{"compound": "HfV3Si8", "space_group": "Amm2", "method": "PET-OMat-S (machine-learned potential)", "average volume per atom [Å³ per atom]": 13.9}
{"compound": "ordered Si0.5Ge0.25Sn0.25", "space_group": "P3m1", "method": "DFT-r2SCAN", "average volume per atom [Å³ per atom]": 24.2}
{"compound": "CaMgGeSe3", "space_group": "P-6", "method": "DFT-r2SCAN", "average volume per atom [Å³ per atom]": 25.4}
{"compound": "alpha-PbO", "system": "(001) biaxial strain, ε = +0.75%", "method": "rev-vdW-DF2", "remark": "without LO-TO splitting", "ω_max(Γ) [cm-1]": 385}
{"compound": "ordered Sn0.25Ge0.375Si0.375", "space_group": "Pm", "method": "DFT (LDA)", "computed band gap E_g [eV]": 0.00}
{"compound": "Pd4Co2Si3", "space_group": "Amm2", "method": "DFT-PBEsol", "density of states N(E) averaged over approximately E_F ± 0.2 eV [states/eV per atom]": 0.601, "spin polarization ratio near the Fermi energy [%]": -18.98, "largest on-site spin moment [μ_B]": 0.353}
{"compound": "Pb5C3", "space_group": "Pmm2", "method": "DFT-PBE", "average volume per atom [Å³ per atom]": 23.8}
{"compound": "ordered Hf0.5Zr0.5N", "space_group": "P-6m2", "system": "at the lattice parameters of HfTiN2", "method": "DFT-PBE", "density of states N(E) averaged over approximately E_F ± 0.2 eV [states/eV per atom]": 0.234, "average Fermi velocity [10⁵ m/s]": 5.081}